Task: estimate the DFT-r2SCAN result for a Ga atom (neighbours O at 1.88, 1.88, 1.94, 1.96 and 2.10 Å; nearest metal Zn at 2.73 Å; 2.7 Å from the defect) at interstitial H (charge +1; as a hydroxyl; nearest metals Zn at 2.3 Å, Zn at 2.5 Å, Ga at 2.7 Å, Ga at 3.0 Å and In at 3.0 Å) in amorphous InGaZnO4 cooled from the melt at 270 K/ps (remark: not checked against measurements; a learned potential made the glass; without the cell's charged background, about 0.2 eV higher per unit of positive charge; with the core hole its sign may differ).
Answer: Ga 1s BE shift (initial state only) vs. mean Ga BE of the defect-free film 0.57 eV and initial-state Ga 1s core-level shift (CLS) from the same atom's binding energy in the pristine structure 0.53 eV

Task: estimate the DFT-r2SCAN result for a Ga atom (bonded to 5 O; to 4 O without the defect; 3.80 Å from the defect) at an O vacancy with one H 2.0 Å away (charge -1; as H on metal; the missing O was bonded to 3 Ga; the metals nearest to the vacant site are Ga at 1.2 Å, Ga at 1.5 Å, Ga at 2.9 Å, Ga at 3.3 Å and Ga at 3.5 Å) in Ga-Zn-O in the amorphous phase (Ga:Zn at. ratio 5:1) (remark: not checked against measurements; a learned potential made the glass; metals trap two of the electrons; includes a lasting rearrangement of the glass; without the cell's charged background, about 0.2 eV higher per unit of positive charge; with the core hole its sign may differ).
Answer: Ga 1s BE shift (initial state only) vs. mean Ga BE of the defect-free film 0.21 eV and initial-state Ga 1s core-level shift (CLS) from the same atom's binding energy in the pristine structure -0.19 eV